When CsCoO$_2$ (I-42d) is calculated with HSE06, the energy of formation is -1.38 eV per atom.
We ran r²SCAN on CaAg$_4$MgO$_4$ (P6$_3$/mmc) and found that its energy of formation is -1.19 eV per atom.
We ran r²SCAN+rVV10 on Ca$_2$SnI$_3$ (P-3m1) and found that its energy of formation is -1.51 eV per atom.
We ran GGA-PBEsol on MnFe3Al8 (P42/mnm) and found that its energy of formation is -0.32 eV per atom.
We ran r²SCAN on Sn5Si (P2/m) and found that its energy of formation is 0.06 eV per atom.
We ran r²SCAN+rVV10 on K$_3$Mg$_3$Co$_5$Ir$_4$O$_{24}$ (P312) and found that its energy of formation is -1.37 eV per atom.
When Gd$_2$IrO$_5$ (C2/m) is calculated with r²SCAN+rVV10, the energy of formation is -2.71 eV per atom.
When P$_2$S$_7$ (P-1) is calculated with r²SCAN+rVV10, the energy of formation is -0.17 eV per atom.
When LaAsS (Pnma) is calculated with r²SCAN+rVV10, the energy of formation is -1.93 eV per atom.
We ran r²SCAN on LuSc$_3$O$_6$ (I2$_1$2$_1$2$_1$) and found that its energy of formation is -3.85 eV per atom.
When Pt$_3$In$_2$As$_4$ (Pca2$_1$) (nonmagnetic calculation) is calculated with r²SCAN+rVV10, the energy of formation is -0.50 eV per atom.
We ran r²SCAN+rVV10 on Ba3BiAs (Cmcm) and found that its energy of formation is -1.23 eV per atom.
When LaHfO$_2$(AsO$_4$) (P2$_1$/c) is calculated with r²SCAN+rVV10, the energy of formation is -2.97 eV per atom.
When Ba$_2$Sr$_2$MnFeTaWO$_{12}$ (Cc) is calculated with r²SCAN, the energy of formation is -2.81 eV per atom.
We ran r²SCAN on Cr$_2$NiIn (C2/m) and found that its energy of formation is -0.08 eV per atom.
We ran r²SCAN on Ge$_2$WO$_5$ (Pbcn) and found that its energy of formation is -1.63 eV per atom.
We ran r²SCAN+rVV10 on Mn2CdSn (I4/mmm) and found that its energy of formation is 0.01 eV per atom.
When PdCrSe$_3$ (P-3) is calculated with r²SCAN+rVV10, the energy of formation is -0.55 eV per atom.
We ran r²SCAN on LiMg$_3$Co$_4$Mn$_8$S$_{16}$ (P-4m2) and found that its energy of formation is -1.05 eV per atom.
When Tl$_2$Hg$_3$PoTe$_3$ (P-1) is calculated with r²SCAN+rVV10, the energy of formation is -0.21 eV per atom.
In experiments on ScN (Fm-3m), the formation enthalpy is -67.5 kcal/mol. We ran r²SCAN on scandium nitride (ScN) (Immm) (nonmagnetic calculation) and found that its energy of formation is -1.73 eV per atom.
When CrRuAl$_3$ (P3m1) is calculated with r²SCAN, the energy of formation is -0.30 eV per atom.
We ran r²SCAN+rVV10 on SnGeO (R-3m) and found that its energy of formation is -0.62 eV per atom.
We ran r²SCAN on YFe2Co2Cu (Amm2) and found that its energy of formation is -0.04 eV per atom.